DFT results

Task: estimate the DFT (PBE) result for FeCo3 (Pm-3m).
Answer: density of states within about 0.2 eV of the Fermi level 1.037 states/eV per atom, mean Fermi velocity 3.348 10⁵ m/s, spin polarisation near the Fermi level -65.80 % and largest spin moment on one atom 2.606 μB

Q: What does r²SCAN+rVV10 give for C₂GePb₃ (P3m1, trigonal) (+4.5% strain applied along the [0001] axis)?
A: The density of states within about 0.2 eV of the Fermi level is 0.285 states/eV per atom.